Calculated properties

r2SCAN+rVV10 predicts that the Mo(110)/wz-Al<sub>0.67</sub>Sc<sub>0.33</sub>N(0001)/Mo(110) heterostructure under short-circuit conditions (8 cation planes thick, ordered alloy with zigzag chains of the rarer cation, bcc Mo strained to fit the film, abrupt single-domain model, with Sc in place of all the outermost cations at its top interface, polarized toward the top interface, at the interface that the polarization points away from) (remark: not checked against measurements) has a density of atomic contacts across the interface between film-side N and electrode-side Mo of 20.5 per nm², a minimum distance between N in the film and Mo in the electrode of 2.06 Å, an avg. contact length, film N to electrode Mo of 2.34 Å, a density of atomic contacts across the interface between film-side Al and electrode-side Mo of 13.3 per nm², a minimum distance between Al in the film and Mo in the electrode of 2.67 Å and an avg. contact length, film Al to electrode Mo of 2.92 Å.
r2SCAN+rVV10 predicts that a shorted capacitor of polar (Pca21) HfO2 (001) between Mo(110) electrodes (8 cation planes thick, bcc Mo strained to fit the film, abrupt single-domain model, polarization counted from cubic fluorite, with 1/2 O removed and 1/2 N added for each outermost cation at its top interface, polarized toward the top interface, at the interface that the polarization points toward) (remark: not checked against measurements; the film reconstructed here) has a density of atomic contacts across the interface between film-side N and electrode-side Mo of 11.5 per nm², a minimum distance between N in the film and Mo in the electrode of 2.07 Å, an avg. contact length, film N to electrode Mo of 2.17 Å, a density of atomic contacts across the interface between film-side O and electrode-side Mo of 6.4 per nm², a minimum distance between O in the film and Mo in the electrode of 2.17 Å and an avg. contact length, film O to electrode Mo of 2.27 Å.